MgLa2GeO6 (space group R-3), C substituting for Ge, 1 in 4; r2SCAN meta-GGA (remark: doubtful: two programs disagree under PBEsol); substitution energy 4.62 eV
Pd5Rh (space group Cmmm, #65), (010)-oriented surface, 17.4 Å film; r2SCAN meta-GGA; specific surface energy 1.69 J/m2
Mg3Si2, (100) slab, about 8 Å thick, with Zn for the outermost Mg; r2SCAN meta-GGA; electron work function 3.82 eV
Zn2NiSc3 (space group P4/mmm, #123); GGA-PBEsol; bulk modulus B 93 GPa